TiVTc2 (P4/mmm, #123) was studied in anisotropic Eliashberg theory in r²SCAN, where its anisotropic Eliashberg Tc with the r2SCAN functional (incl. SOC correction, if any) equals 0.3 K. RuRh3 (R-3m, #166) (spin-orbit: if heavy) was studied in anisotropic Eliashberg theory in r²SCAN, where its anisotropic Eliashberg Tc with the r2SCAN functional (incl. SOC correction, if any) equals 1.4 K. MgAl3 (P3m1) (spin-orbit: if heavy) was studied in anisotropic Eliashberg theory in r²SCAN, where its anisotropic Eliashberg Tc with the r2SCAN functional (incl. SOC correction, if any) equals 1.7 K. In3O2 (R-3m, #166) (spin-orbit: if heavy) was studied in anisotropic Eliashberg theory in r²SCAN, where its anisotropic Eliashberg Tc with the r2SCAN functional (incl. SOC correction, if any) equals 2.0 K.